DFT results

Crystal, Case, Theory, Remark, Ionization energy without geometry relaxation [eV], Adiabatic IP (cation undergoes rearrangement) [eV], Vertical electron affinity EA_v [eV], Vertical detachment energy of the anion [eV]
gaseous dmamp, name: 1-dimethylamino-2-methyl-2-propoxyl radical, ωB97M-V//ωB97X-D3(BJ), not checked against measurements, 7.88, 4.65, 1.54, 2.09